Calculated properties

formula & space group & system & functional & result & experiment \\
\hline
GaCd2AgSe4 & Cm, #8 & neutral missing Se atom (next to 1 Ag and 3 Cd), 32-atom cell, chemical potentials of the pure elements & DFT-PBEsol & formation enthalpy 1.78 eV & - \\
WFeIr2 & P4/mmm & neutral Fe vacancy, 32-atom cell, from the pure elements & PET-OMat-S (machine-learned potential) & formation enthalpy 2.50 eV & - \\
AgCo3Ir2(11-20) & P3m1, #156 & 5.3 Å slab & DFT (r2SCAN) & electron work function 4.67 eV & - \\
iron vanadate (FeVO4) & I-4m2, #119 & Sn atom occupying a vanadium lattice site, 1/4 substitution & DD-RSH-CAM & theoretical maximum gap around the Fermi energy 4.207 eV; theoretical energy gap between occupied and unoccupied states 0.821 eV; total magnetic moment per cell 1 μ_B; maximum spin magnetic moment on a single atom 4.123 μ_B & undoped FeVO4 (P-1): optical gap = 2.1 eV \\
kotulskite (palladium monotelluride) & P63/mmc, #194 & Na atom occupying a Pd lattice site, 1/16 substitution & DFT-PBEsol & DOS within ~0.4 eV of EF 0.499 states/eV per atom & - \\
In5P2As2Sb & Cm, #8 & - & DFT (r2SCAN) & theoretical energy gap between occupied and unoccupied states 0.156 eV & - \\
TaHfS2Te2 & P3m1, #156 & - & DFT (r2SCAN) & DOS within ~0.4 eV of EF 0.431 states/eV per atom & - \\
Cd3Mg3STe5 & P3m1, #156 & - & DD-r2SCANH & theoretical maximum gap around the Fermi energy 1.914 eV; theoretical energy gap between occupied and unoccupied states 1.914 eV & - \\
InNi2La2 & P4/mbm, #127 & - & PET-OMat-S (machine-learned potential) & heat of formation -0.45 eV per atom & - \\
Pb2SeTe & Pmm2, #25 & P atom occupying a Se lattice site, 1/8 substitution & DFT-PBEsol & ΔE_sub 1.89 eV & - \\
PdIrBaO6(11-20) & P312, #149 & 10.5 Å slab & DFT-PBEsol & electron work function 5.80 eV & - \\
Rh5Pt2 & I4/mmm & neutral Rh vacancy (site 1 of 3), 35-atom cell & DFT (r2SCAN) & average outward breathing displacement of the defect's nearest neighbours -0.022 angstrom; maximum host-atom displacement Δr_max 0.035 angstrom & - \\